Relaxed structures from a DFT study of As on Si's site at the Si core of the basal 90° Shockley partial in SiC (P63mc)

They can include metastable forms and reference structures, such as a clean host or a free molecule. Learned potentials proposed many of the starting structures, and made any amorphous part.

The defect in the dipole's cell (AsC448Si447, charge +1), relaxed in r2SCAN:
896
Lattice="19.5527 -20.1928 -1.5565 17.7566 20.1928 1.5522 0 0 12.3107" pbc="T T T"
Si 8.974 -2.385 -0.186
C 8.89 -5.503 -0.064
C 17.58 -17.966 -0.015
Si 19.375 -17.342 -0.01
C 19.456 -15.449 -0.011
Si 15.949 -14.791 -0.013
Si 21.246 -14.823 -0.012
C 15.97 -12.904 -0.012
C 21.284 -12.921 -0.013
Si 14.21 -12.267 -0.015
Si 19.514 -12.286 -0.012
Si 24.854 -12.31 -0.02
C 14.205 -10.399 -0.013
C 19.52 -10.395 -0.012
C 24.865 -10.398 -0.014
Si 12.43 -9.785 -0.015
Si 17.744 -9.763 -0.011
Si 23.084 -9.756 -0.012
Si 28.433 -9.762 -0.016
C 12.411 -7.914 -0.019
C 17.72 -7.872 -0.011
C 23.075 -7.845 -0.009
C 28.442 -7.832 -0.009
Si 8.883 -7.35 -0.036
Si 14.171 -7.279 -0.012
Si 19.489 -7.24 -0.01
Si 24.857 -7.2 -0.008
Si 30.235 -7.209 -0.017
C 14.129 -5.404 -0.009
C 19.435 -5.351 -0.008
C 24.828 -5.287 -0.003
C 30.261 -5.289 -0.021
Si 10.644 -4.885 -0.02
Si 5.409 -4.811 -0.022
Si 15.874 -4.747 -0.007
Si 21.2 -4.707 -0.009
Si 32.083 -4.693 -0.012
Si 26.617 -4.623 0.031
C 10.653 -3.055 -0.009
C 5.491 -2.926 -0.019
C 15.773 -2.856 0.001
C 21.085 -2.811 -0.011
C 32.164 -2.784 -0.017
Si 13.988 -2.252 0.003
Si 3.791 -2.238 0.01
Si 19.263 -2.198 -0.006
Si 24.638 -2.12 0.012
Si 30.377 -2.117 -0.031
C 13.784 -0.365 0.027
C 19.054 -0.313 -0.003
C 36.012 -0.304 -0.006
C 26.563 -2.686 0.091
C 4.055 -0.345 0.071
Si 5.934 0.244 0.122
Si 11.99 0.23 0.07
Si 27.164 0.531 0.369
Si 9.406 0.206 1.201
C 8.072 -3.027 1.362
Si 25.072 0.529 1.404
C 8.968 2.096 1.413
C 20.232 -17.98 1.533
C 22.12 -15.466 1.529
C 16.807 -15.432 1.526
Si 23.921 -14.851 1.521
Si 18.59 -14.806 1.527
C 13.327 -12.876 1.527
C 18.623 -12.912 1.526
C 23.954 -12.939 1.521
Si 16.859 -12.278 1.526
Si 22.18 -12.295 1.525
C 11.549 -10.407 1.526
C 16.86 -10.397 1.526
C 22.191 -10.394 1.527
C 27.54 -10.408 1.522
Si 9.771 -9.802 1.523
Si 15.086 -9.772 1.527
Si 20.409 -9.761 1.528
Si 25.76 -9.756 1.525
C 9.765 -7.941 1.511
C 15.063 -7.892 1.525
C 20.391 -7.862 1.529
C 25.762 -7.832 1.53
Si 11.529 -7.321 1.525
Si 16.824 -7.254 1.528
Si 22.167 -7.226 1.529
Si 27.549 -7.191 1.535
C 6.257 -5.455 1.515
C 11.509 -5.462 1.529
C 16.772 -5.37 1.531
C 22.118 -5.331 1.531
C 27.556 -5.269 1.547
Si 8.029 -4.875 1.457
Si 13.241 -4.785 1.529
Si 18.526 -4.725 1.532
Si 23.89 -4.679 1.534
Si 29.384 -4.662 1.532
C 2.89 -2.871 1.541
C 13.167 -2.895 1.541
C 18.411 -2.833 1.534
C 23.774 -2.783 1.536
C 29.454 -2.761 1.533
Si 6.373 -2.357 1.526
Si 11.396 -2.309 1.526
Si 16.608 -2.216 1.541
Si 21.935 -2.177 1.533
Si 33.12 -2.178 1.526
C 21.691 -0.293 1.53
C 33.361 -0.282 1.5
Si 19.89 0.328 1.54
Si 35.166 0.334 1.524
Si 29.925 0.36 1.521
C 14.381 2.179 1.55
C 19.724 2.22 1.542
C 30.104 2.275 1.525
Si 5.184 2.797 1.544
Si 10.752 2.758 1.515
Si 16.152 2.822 1.545
Si 21.464 2.865 1.54
Si 31.892 2.9 1.535
C 5.249 4.698 1.535
C 10.688 4.661 1.53
C 16.067 4.713 1.542
C 21.395 4.749 1.545
C 31.922 4.781 1.542
Si 7.057 5.308 1.508
Si 12.469 5.316 1.539
Si 17.836 5.356 1.542
Si 28.413 5.478 1.525
C 7.077 7.23 1.526
C 12.444 7.227 1.54
C 17.798 7.251 1.543
C 23.119 7.283 1.547
C 28.426 7.329 1.542
Si 10.655 7.854 1.537
Si 16.012 7.87 1.543
Si 21.34 7.888 1.544
Si 26.646 7.923 1.547
C 10.658 9.773 1.541
C 16.007 9.765 1.544
C 21.329 9.765 1.542
C 26.644 9.779 1.538
Si 14.23 10.401 1.544
Si 19.557 10.396 1.543
Si 24.865 10.386 1.54
C 14.252 12.309 1.546
C 19.573 12.287 1.544
C 24.866 12.252 1.535
Si 16.041 12.928 1.546
Si 21.348 12.899 1.542
C 16.097 14.823 1.549
C 21.39 14.781 1.543
Si 17.894 15.449 1.549
Si 27.657 -2.106 1.606
C 11.155 -0.42 1.592
C 1.345 -0.317 1.55
C 16.391 -0.33 1.558
Si 3.154 0.303 1.567
Si 14.569 0.286 1.583
C 3.354 2.194 1.55
C 24.906 2.383 1.552
Si 26.642 2.996 1.58
C 26.665 4.846 1.574
Si 23.143 5.405 1.551
C 18.006 17.346 1.555
Si 16.259 17.992 1.552
C 28.153 -0.243 1.738
C 6.746 -0.522 1.758
C 8.277 -0.526 2.471
Si 8.808 -2.356 2.905
Si 8.882 -7.337 3.045
C 8.879 -5.479 3.019
Si 10.618 -4.829 3.049
Si 24.679 -2.124 3.045
C 30.82 -0.252 3.015
C 24.409 -0.239 3.001
Si 22.548 0.358 3.049
Si 7.942 2.72 2.971
C 7.954 4.643 3.026
C 17.575 -17.965 3.066
Si 19.371 -17.341 3.069
C 19.453 -15.448 3.067
Si 15.958 -14.778 3.068
Si 21.244 -14.822 3.066
C 15.977 -12.897 3.067
C 21.282 -12.92 3.064
Si 14.212 -12.27 3.071
Si 19.513 -12.286 3.066
Si 24.856 -12.312 3.058
C 14.207 -10.402 3.066
C 19.52 -10.395 3.067
C 24.867 -10.399 3.064
Si 12.433 -9.79 3.065
Si 17.743 -9.765 3.067
Si 23.085 -9.757 3.066
Si 28.433 -9.762 3.064
C 12.418 -7.924 3.059
C 17.719 -7.874 3.067
C 23.076 -7.845 3.068
C 28.442 -7.831 3.074
Si 14.173 -7.28 3.063
Si 19.488 -7.241 3.068
Si 24.858 -7.202 3.068
Si 30.235 -7.209 3.076
C 14.133 -5.405 3.064
C 19.434 -5.352 3.071
C 24.831 -5.29 3.069
C 30.263 -5.289 3.084
Si 5.41 -4.817 3.065
Si 15.873 -4.745 3.07
Si 21.198 -4.709 3.07
Si 32.09 -4.702 3.074
Si 26.62 -4.627 3.076
C 5.497 -2.94 3.072
C 10.575 -2.935 3.056
C 15.77 -2.852 3.078
C 21.078 -2.816 3.071
C 32.183 -2.804 3.079
C 26.571 -2.691 3.079
Si 3.786 -2.248 3.08
Si 13.979 -2.246 3.085
Si 19.261 -2.199 3.074
Si 30.413 -2.126 3.07
C 13.699 -0.365 3.14
C 3.973 -0.35 3.109
C 19.045 -0.315 3.073
C 36.002 -0.303 3.075
Si 5.767 0.241 3.146
Si 0.507 0.32 3.093
Si 17.244 0.312 3.085
Si 32.569 0.354 3.051
C 6.069 2.132 3.067
C 11.662 2.121 3.086
C 17.069 2.205 3.082
C 22.352 2.246 3.081
C 32.712 2.254 3.075
Si 2.49 2.831 3.092
Si 13.452 2.783 3.089
Si 18.822 2.844 3.079
Si 24.063 2.93 3.101
Si 34.496 2.872 3.076
As 29.282 3.008 3.09
C 13.377 4.682 3.08
C 18.74 4.73 3.081
C 24.03 4.8 3.101
C 29.302 4.897 3.083
Si 9.759 5.279 3.065
Si 15.156 5.336 3.082
Si 20.498 5.374 3.082
Si 25.776 5.449 3.107
Si 31.099 5.457 3.081
C 9.758 7.209 3.075
C 15.122 7.239 3.082
C 20.463 7.262 3.082
C 25.77 7.312 3.091
Si 7.978 7.863 3.069
Si 13.333 7.86 3.081
Si 18.682 7.879 3.082
Si 23.99 7.906 3.086
Si 29.311 7.929 3.082
C 13.332 9.767 3.083
C 18.673 9.765 3.082
C 23.984 9.77 3.08
Si 11.554 10.418 3.081
Si 16.899 10.399 3.082
Si 22.21 10.392 3.081
C 11.569 12.343 3.085
C 16.92 12.297 3.084
C 22.217 12.271 3.08
Si 13.368 12.949 3.084
Si 18.7 12.918 3.084
Si 23.99 12.87 3.073
C 18.755 14.808 3.086
C 13.413 14.851 3.085
Si 20.54 15.427 3.084
Si 15.224 15.465 3.087
C 15.329 17.365 3.088
Si 18.913 17.979 3.094
Si 11.82 0.221 3.187
C 27.499 2.357 3.151
Si 27.868 0.529 3.448
Si 8.34 0.215 4.293
C 8.058 -3.006 4.495
Si 29.969 0.504 4.479
C 8.796 2.083 4.502
C 20.231 -17.979 4.607
Si 22.04 -17.359 4.61
C 22.119 -15.464 4.603
C 16.805 -15.435 4.606
Si 18.588 -14.808 4.607
Si 23.921 -14.849 4.596
C 13.323 -12.888 4.606
C 18.623 -12.913 4.605
C 23.953 -12.938 4.597
Si 16.859 -12.278 4.607
Si 22.179 -12.295 4.602
C 11.55 -10.408 4.603
C 16.859 -10.397 4.606
C 22.191 -10.394 4.604
C 27.539 -10.41 4.6
Si 9.772 -9.804 4.599
Si 15.086 -9.771 4.605
Si 20.41 -9.76 4.605
Si 25.761 -9.755 4.603
C 9.766 -7.944 4.584
C 15.062 -7.889 4.604
C 20.392 -7.86 4.607
C 25.76 -7.83 4.608
Si 11.528 -7.319 4.589
Si 16.824 -7.254 4.606
Si 22.169 -7.224 4.607
Si 27.544 -7.182 4.613
C 6.258 -5.462 4.597
C 11.507 -5.457 4.582
C 16.771 -5.37 4.609
C 22.124 -5.326 4.608
C 27.534 -5.245 4.626
Si 8.021 -4.866 4.556
Si 13.248 -4.796 4.603
Si 18.525 -4.726 4.61
Si 23.902 -4.672 4.607
Si 29.339 -4.612 4.61
C 2.892 -2.865 4.621
C 13.181 -2.917 4.613
C 18.41 -2.833 4.613
C 23.808 -2.767 4.599
C 29.337 -2.631 4.606
Si 11.415 -2.362 4.626
Si 6.377 -2.298 4.608
Si 16.61 -2.216 4.617
Si 21.946 -2.175 4.603
Si 33.13 -2.179 4.61
C 1.361 -0.317 4.641
C 16.404 -0.331 4.624
C 21.692 -0.294 4.58
C 33.361 -0.283 4.607
Si 14.594 0.288 4.64
Si 19.888 0.327 4.602
Si 35.164 0.335 4.617
Si 25.111 0.38 4.602
C 3.368 2.189 4.634
C 14.397 2.181 4.623
C 19.719 2.22 4.617
C 24.956 2.281 4.63
C 30.159 2.368 4.648
Si 10.683 2.685 4.598
Si 5.204 2.783 4.627
Si 16.16 2.825 4.621
Si 21.458 2.865 4.617
Si 31.922 2.94 4.62
C 10.655 4.62 4.61
C 5.256 4.688 4.615
C 16.072 4.714 4.62
C 21.393 4.75 4.621
C 26.663 4.832 4.649
C 31.941 4.808 4.618
Si 7.064 5.295 4.588
Si 12.452 5.296 4.616
Si 17.839 5.357 4.62
Si 23.136 5.418 4.628
C 7.08 7.223 4.604
C 12.436 7.216 4.618
C 17.8 7.252 4.62
C 23.115 7.29 4.624
C 28.426 7.322 4.623
Si 10.653 7.854 4.614
Si 16.013 7.87 4.62
Si 21.337 7.891 4.622
Si 26.646 7.921 4.627
C 10.658 9.773 4.619
C 16.008 9.765 4.621
C 21.328 9.767 4.62
C 26.643 9.777 4.616
Si 14.23 10.404 4.621
Si 19.556 10.397 4.621
Si 24.867 10.388 4.617
C 14.252 12.311 4.623
C 19.572 12.286 4.622
C 24.867 12.256 4.612
Si 16.042 12.929 4.623
Si 21.347 12.898 4.62
C 16.096 14.825 4.625
C 21.389 14.779 4.621
Si 17.894 15.45 4.626
C 18.005 17.349 4.632
Si 16.255 17.993 4.629
Si 27.377 -2.077 4.676
C 6.594 -0.402 4.687
Si 3.182 0.298 4.667
Si 26.651 2.978 4.698
Si 28.412 5.468 4.655
C 11.024 -0.533 4.836
C 26.888 -0.238 4.804
C 9.483 -0.553 5.512
Si 8.974 -2.385 5.97
C 17.58 -17.966 6.141
Si 19.374 -17.342 6.146
C 19.455 -15.449 6.145
Si 15.943 -14.793 6.145
Si 21.246 -14.823 6.144
C 15.97 -12.904 6.144
C 21.284 -12.921 6.142
Si 14.208 -12.271 6.145
Si 19.514 -12.287 6.143
Si 24.854 -12.31 6.135
C 14.204 -10.4 6.142
C 19.52 -10.395 6.144
C 24.865 -10.398 6.141
Si 12.43 -9.786 6.142
Si 17.744 -9.764 6.144
Si 23.084 -9.756 6.143
Si 28.433 -9.763 6.14
C 12.411 -7.915 6.136
C 17.72 -7.872 6.145
C 23.075 -7.845 6.146
C 28.442 -7.832 6.147
Si 8.883 -7.351 6.12
Si 14.171 -7.28 6.143
Si 19.489 -7.24 6.146
Si 24.857 -7.2 6.147
Si 30.235 -7.209 6.139
C 8.89 -5.503 6.092
C 14.129 -5.404 6.146
C 19.435 -5.351 6.148
C 30.261 -5.289 6.135
Si 10.644 -4.885 6.136
Si 5.409 -4.811 6.134
Si 15.874 -4.747 6.149
Si 21.2 -4.707 6.147
Si 32.083 -4.693 6.144
C 10.653 -3.055 6.146
C 5.491 -2.926 6.136
C 21.085 -2.811 6.145
C 32.164 -2.785 6.139
Si 19.263 -2.198 6.15
Si 30.376 -2.118 6.13
C 24.231 -0.263 6.106
C 36.012 -0.304 6.149
C 30.643 -0.219 6.083
Si 22.484 0.349 6.13
Si 32.503 0.366 6.126
C 11.689 2.122 6.141
Si 7.953 2.724 6.09
C 7.958 4.646 6.125
Si 9.759 5.283 6.144
Si 7.978 7.862 6.146
C 24.828 -5.287 6.153
Si 26.617 -4.624 6.188
C 15.773 -2.856 6.156
C 26.562 -2.687 6.249
Si 13.988 -2.252 6.158
Si 3.791 -2.238 6.166
Si 24.638 -2.12 6.169
C 13.784 -0.365 6.182
C 4.055 -0.345 6.226
C 19.054 -0.313 6.153
Si 11.99 0.23 6.226
Si 0.502 0.322 6.167
Si 17.239 0.311 6.166
C 6.099 2.141 6.183
C 17.067 2.204 6.162
C 22.344 2.245 6.151
C 32.699 2.254 6.157
C 27.513 2.351 6.23
Si 13.464 2.795 6.153
Si 18.822 2.841 6.159
Si 24.059 2.934 6.157
Si 34.489 2.868 6.159
Si 29.257 2.952 6.203
C 13.382 4.689 6.155
C 18.74 4.729 6.159
C 24.027 4.802 6.158
C 29.294 4.819 6.168
Si 15.159 5.339 6.157
Si 20.498 5.373 6.161
Si 25.776 5.446 6.185
Si 31.067 5.43 6.163
C 9.759 7.211 6.152
C 15.124 7.24 6.158
C 20.463 7.262 6.161
C 25.77 7.31 6.167
Si 13.334 7.859 6.156
Si 18.682 7.878 6.16
Si 23.991 7.905 6.163
Si 29.313 7.928 6.163
C 13.334 9.765 6.158
C 18.673 9.765 6.16
C 23.984 9.77 6.157
Si 11.556 10.413 6.159
Si 16.898 10.399 6.16
Si 22.21 10.391 6.158
C 11.575 12.332 6.163
C 16.919 12.298 6.162
C 22.218 12.27 6.158
Si 13.37 12.946 6.164
Si 18.7 12.918 6.161
Si 23.991 12.867 6.153
C 13.418 14.847 6.167
C 18.754 14.809 6.164
Si 20.541 15.43 6.163
Si 15.227 15.464 6.166
C 15.336 17.363 6.169
Si 18.915 17.979 6.174
Si 5.934 0.244 6.278
Si 27.164 0.531 6.533
Si 9.406 0.205 7.356
C 8.072 -3.027 7.517
Si 8.03 -4.875 7.612
Si 25.073 0.532 7.561
C 8.968 2.096 7.568
C 20.232 -17.98 7.688
C 22.12 -15.466 7.684
C 16.807 -15.433 7.682
Si 23.921 -14.851 7.677
Si 18.587 -14.807 7.682
C 13.326 -12.882 7.683
C 18.623 -12.912 7.682
C 23.954 -12.939 7.676
Si 16.859 -12.279 7.682
Si 22.18 -12.295 7.68
C 11.549 -10.409 7.681
C 16.86 -10.397 7.682
C 22.191 -10.394 7.682
C 27.54 -10.408 7.678
Si 9.772 -9.804 7.679
Si 15.085 -9.773 7.682
Si 20.409 -9.761 7.683
Si 25.76 -9.756 7.68
C 9.765 -7.942 7.666
C 15.063 -7.892 7.681
C 20.391 -7.862 7.685
C 25.762 -7.832 7.685
Si 11.529 -7.322 7.681
Si 16.824 -7.255 7.684
Si 22.167 -7.226 7.685
Si 27.549 -7.191 7.69
C 6.257 -5.456 7.671
C 11.509 -5.463 7.684
C 16.772 -5.37 7.687
C 22.118 -5.331 7.687
C 27.557 -5.269 7.703
Si 13.241 -4.785 7.684
Si 18.526 -4.726 7.687
Si 23.89 -4.678 7.689
Si 29.384 -4.66 7.689
C 2.89 -2.871 7.696
C 13.167 -2.895 7.696
C 18.411 -2.833 7.689
C 23.774 -2.783 7.692
C 29.454 -2.76 7.69
Si 6.373 -2.357 7.681
Si 11.396 -2.309 7.681
Si 16.608 -2.216 7.697
Si 21.935 -2.177 7.689
Si 33.12 -2.177 7.683
C 11.155 -0.42 7.747
C 1.346 -0.317 7.706
C 16.391 -0.331 7.713
C 21.691 -0.293 7.686
C 33.362 -0.282 7.656
Si 3.154 0.303 7.723
Si 14.569 0.286 7.738
Si 19.89 0.328 7.696
Si 35.166 0.334 7.679
Si 29.925 0.388 7.683
C 3.354 2.194 7.706
C 14.381 2.179 7.705
C 19.724 2.22 7.697
C 30.086 2.285 7.716
C 24.909 2.385 7.707
Si 5.184 2.797 7.699
Si 10.752 2.758 7.67
Si 16.152 2.822 7.701
Si 21.465 2.865 7.695
Si 31.862 2.896 7.702
C 5.249 4.698 7.69
C 10.688 4.661 7.686
C 16.067 4.713 7.697
C 21.396 4.749 7.7
C 26.665 4.846 7.729
C 31.922 4.78 7.698
Si 7.057 5.308 7.663
Si 12.469 5.316 7.694
Si 17.836 5.356 7.698
Si 23.143 5.405 7.707
Si 28.423 5.462 7.708
C 7.077 7.23 7.682
C 12.444 7.227 7.696
C 17.798 7.251 7.698
C 23.119 7.282 7.702
C 28.426 7.323 7.697
Si 10.655 7.854 7.693
Si 16.012 7.87 7.698
Si 21.34 7.888 7.699
Si 26.649 7.919 7.704
C 10.658 9.773 7.697
C 16.007 9.765 7.699
C 21.329 9.765 7.698
C 26.644 9.777 7.693
Si 14.23 10.401 7.699
Si 19.558 10.396 7.698
Si 24.866 10.385 7.695
C 14.252 12.309 7.702
C 19.573 12.287 7.699
C 24.866 12.251 7.69
Si 16.041 12.928 7.702
Si 21.348 12.899 7.697
C 16.097 14.823 7.704
C 21.39 14.781 7.698
Si 17.894 15.449 7.704
C 18.006 17.346 7.71
Si 16.259 17.992 7.707
Si 27.659 -2.099 7.764
Si 26.656 2.992 7.763
C 6.746 -0.522 7.913
C 28.155 -0.241 7.894
C 8.277 -0.526 8.626
Si 8.808 -2.356 9.06
Si 7.942 2.72 9.127
C 17.576 -17.965 9.219
Si 19.371 -17.341 9.224
C 19.453 -15.448 9.222
Si 15.953 -14.779 9.221
Si 21.244 -14.822 9.221
C 15.977 -12.897 9.222
C 21.282 -12.92 9.219
Si 14.211 -12.273 9.222
Si 19.513 -12.287 9.221
Si 24.856 -12.312 9.213
C 14.207 -10.403 9.222
C 19.52 -10.395 9.222
C 24.867 -10.399 9.219
Si 12.433 -9.791 9.219
Si 17.743 -9.765 9.222
Si 23.085 -9.757 9.221
Si 28.433 -9.762 9.22
C 12.418 -7.925 9.214
C 17.719 -7.874 9.223
C 23.076 -7.845 9.223
C 28.442 -7.831 9.229
Si 8.882 -7.338 9.2
Si 14.173 -7.281 9.218
Si 19.488 -7.241 9.224
Si 24.858 -7.202 9.224
Si 30.235 -7.209 9.231
C 8.879 -5.479 9.175
C 14.133 -5.405 9.219
C 19.434 -5.352 9.226
C 24.831 -5.29 9.225
C 30.263 -5.29 9.24
Si 5.41 -4.817 9.22
Si 10.618 -4.829 9.204
Si 15.873 -4.745 9.226
Si 21.198 -4.709 9.226
Si 32.089 -4.7 9.23
Si 26.62 -4.625 9.232
C 5.497 -2.94 9.228
C 10.575 -2.935 9.211
C 15.77 -2.852 9.233
C 21.078 -2.816 9.226
C 32.183 -2.803 9.234
C 26.571 -2.689 9.235
Si 3.786 -2.248 9.235
Si 13.979 -2.246 9.24
Si 19.261 -2.199 9.229
Si 24.68 -2.123 9.2
Si 30.414 -2.117 9.226
C 19.044 -0.315 9.228
C 30.821 -0.25 9.17
C 36.002 -0.303 9.23
C 24.409 -0.239 9.157
Si 0.507 0.32 9.248
Si 17.244 0.312 9.241
Si 22.549 0.359 9.205
Si 32.566 0.358 9.207
C 6.069 2.132 9.222
C 11.662 2.121 9.241
C 17.069 2.205 9.237
C 22.353 2.246 9.237
C 32.712 2.254 9.231
Si 2.49 2.831 9.248
Si 13.452 2.783 9.245
Si 18.823 2.844 9.234
Si 34.49 2.871 9.231
Si 29.275 3 9.248
C 7.954 4.643 9.181
C 13.377 4.682 9.236
C 18.74 4.73 9.236
C 29.301 4.85 9.238
Si 9.759 5.279 9.22
Si 15.156 5.336 9.237
Si 20.498 5.374 9.238
Si 31.072 5.44 9.237
C 9.758 7.209 9.23
C 15.122 7.239 9.237
C 20.463 7.262 9.238
C 25.77 7.311 9.246
Si 7.978 7.863 9.225
Si 13.333 7.86 9.237
Si 18.682 7.878 9.237
Si 23.992 7.906 9.241
Si 29.312 7.923 9.237
C 13.332 9.767 9.238
C 18.673 9.765 9.237
C 23.984 9.77 9.235
Si 11.554 10.418 9.237
Si 16.899 10.399 9.238
Si 22.21 10.392 9.236
C 11.569 12.343 9.24
C 16.92 12.297 9.24
C 22.217 12.271 9.235
Si 13.368 12.949 9.239
Si 18.7 12.918 9.239
Si 23.99 12.87 9.229
C 18.755 14.808 9.242
C 13.413 14.851 9.241
Si 20.54 15.427 9.24
Si 15.224 15.465 9.242
C 15.329 17.365 9.244
Si 18.913 17.978 9.25
C 13.699 -0.365 9.295
C 3.973 -0.35 9.265
Si 5.767 0.241 9.301
Si 11.82 0.221 9.342
C 27.527 2.375 9.304
Si 24.066 2.929 9.257
C 24.03 4.8 9.256
Si 25.778 5.447 9.262
Si 27.873 0.561 9.6
Si 8.34 0.215 10.448
Si 29.969 0.534 10.625
C 9.766 -7.944 10.739
Si 11.528 -7.319 10.744
C 11.507 -5.457 10.737
Si 8.021 -4.866 10.711
C 8.058 -3.006 10.651
C 21.692 -0.294 10.735
C 8.796 2.082 10.658
Si 7.064 5.295 10.743
C 20.231 -17.979 10.762
Si 22.04 -17.359 10.765
C 22.119 -15.464 10.758
C 16.805 -15.435 10.76
Si 18.588 -14.808 10.761
Si 23.921 -14.849 10.752
C 13.323 -12.888 10.762
C 18.623 -12.913 10.761
C 23.953 -12.938 10.752
Si 16.86 -12.278 10.76
Si 22.179 -12.295 10.757
C 11.55 -10.408 10.758
C 16.86 -10.397 10.761
C 22.191 -10.394 10.76
C 27.539 -10.41 10.755
Si 9.772 -9.804 10.753
Si 15.086 -9.771 10.759
Si 20.41 -9.76 10.761
Si 25.761 -9.755 10.758
C 15.062 -7.889 10.759
C 20.392 -7.86 10.762
C 25.76 -7.83 10.763
Si 16.824 -7.254 10.761
Si 22.169 -7.224 10.762
Si 27.544 -7.182 10.768
C 6.258 -5.462 10.752
C 16.771 -5.37 10.764
C 22.125 -5.325 10.764
C 27.534 -5.245 10.781
Si 13.248 -4.796 10.758
Si 18.525 -4.726 10.765
Si 23.902 -4.671 10.762
Si 29.339 -4.61 10.764
C 2.892 -2.865 10.776
C 13.181 -2.917 10.768
C 18.41 -2.833 10.768
C 23.808 -2.767 10.755
C 29.337 -2.631 10.76
Si 11.415 -2.362 10.781
Si 6.377 -2.298 10.764
Si 16.61 -2.216 10.772
Si 21.947 -2.174 10.758
Si 33.131 -2.178 10.763
Si 27.379 -2.069 10.829
C 6.594 -0.402 10.843
C 1.361 -0.317 10.796
C 16.404 -0.331 10.779
C 33.362 -0.283 10.761
Si 3.182 0.298 10.822
Si 14.594 0.288 10.795
Si 19.888 0.327 10.757
Si 35.163 0.335 10.772
Si 25.115 0.384 10.755
C 3.368 2.189 10.789
C 14.397 2.181 10.778
C 19.719 2.22 10.772
C 24.957 2.284 10.788
C 30.144 2.387 10.774
Si 10.683 2.685 10.754
Si 5.204 2.783 10.783
Si 16.16 2.825 10.776
Si 21.458 2.865 10.772
Si 31.896 2.938 10.769
Si 26.663 2.974 10.827
C 10.655 4.62 10.765
C 5.256 4.688 10.77
C 16.072 4.714 10.775
C 21.393 4.75 10.776
C 26.662 4.833 10.804
C 31.941 4.809 10.773
Si 12.452 5.296 10.771
Si 17.839 5.357 10.775
Si 23.137 5.417 10.782
Si 28.423 5.453 10.781
C 7.08 7.223 10.759
C 12.436 7.216 10.773
C 17.8 7.252 10.776
C 23.115 7.29 10.779
C 28.426 7.317 10.778
Si 10.653 7.854 10.77
Si 16.014 7.87 10.775
Si 21.338 7.891 10.777
Si 26.65 7.918 10.781
C 10.658 9.773 10.774
C 16.008 9.765 10.776
C 21.328 9.767 10.775
C 26.644 9.775 10.771
Si 14.23 10.404 10.776
Si 19.557 10.397 10.776
Si 24.867 10.387 10.772
C 14.252 12.311 10.778
C 19.572 12.286 10.777
C 24.867 12.255 10.767
Si 16.042 12.929 10.778
Si 21.347 12.898 10.775
C 16.097 14.825 10.78
C 21.389 14.779 10.776
Si 17.894 15.45 10.781
C 18.005 17.349 10.787
Si 16.256 17.993 10.785
C 11.024 -0.533 10.991
C 26.892 -0.234 10.955
C 9.483 -0.553 11.668
C 30.644 -0.217 12.233
Si 7.953 2.724 12.245
C 24.232 -0.262 12.259
Si 0.502 0.322 12.322
Si 17.239 0.311 12.321
Si 22.485 0.349 12.285
Si 32.503 0.366 12.278
C 6.099 2.141 12.338
C 11.689 2.122 12.297
C 17.067 2.204 12.318
C 22.344 2.245 12.307
C 32.702 2.254 12.305
Si 13.464 2.795 12.308
Si 18.822 2.841 12.314
Si 24.058 2.933 12.307
Si 34.49 2.868 12.31
Si 29.259 2.954 12.303
C 7.958 4.646 12.281
C 13.382 4.689 12.311
C 18.74 4.729 12.315
C 24.027 4.802 12.315
C 29.294 4.821 12.323
Si 9.759 5.283 12.299
Si 15.159 5.339 12.312
Si 20.498 5.373 12.316
Si 25.776 5.446 12.332
Si 31.067 5.431 12.31
C 9.759 7.211 12.307
C 15.124 7.24 12.313
C 20.463 7.262 12.316
C 25.77 7.31 12.323
Si 7.978 7.862 12.302
Si 13.334 7.859 12.311
Si 18.682 7.878 12.315
Si 23.991 7.906 12.318
Si 29.313 7.928 12.311
C 13.334 9.765 12.313
C 18.673 9.765 12.315
C 23.984 9.77 12.312
Si 11.556 10.413 12.314
Si 16.898 10.399 12.316
Si 22.21 10.391 12.314
C 11.575 12.332 12.318
C 16.919 12.298 12.317
C 22.218 12.27 12.313
Si 13.37 12.946 12.319
Si 18.7 12.918 12.317
Si 23.991 12.867 12.308
C 13.418 14.847 12.323
C 18.754 14.809 12.319
Si 20.541 15.43 12.318
Si 15.227 15.464 12.321
C 15.336 17.363 12.324
Si 18.915 17.979 12.33
C 27.515 2.352 12.383
